First-principles data

GaP, Sb_Ga center, charge +2, atom: P with 3 Ga at 2.41 Å and 1 Sb at 2.49 Å, 2.5 Å from the defect | r²SCAN ΔSCF (remark: such values missed their lab check, which had only other elements; one k-point can split like atoms by about 0.3 eV) | core-level P 2p binding-energy shift (relative to the perfect crystal) 1.22 eV | initial-state part of the P 2p shift (relative to the perfect crystal) 1.35 eV | final-state (screening) part of the P 2p shift (relative to the perfect crystal) -0.13 eV
InP, H_i–Se_P center, charge 0, atom: P with 4 In at 2.53 to 2.57 Å, 3.1 Å from the defect | r²SCAN ΔSCF (remark: such values missed their lab check, which had only other elements; one k-point can split like atoms by about 0.3 eV) | core-level P 2p binding-energy shift (relative to the perfect crystal) -0.15 eV | initial-state part of the P 2p shift (relative to the perfect crystal) -0.15 eV | final-state (screening) part of the P 2p shift (relative to the perfect crystal) 0.00 eV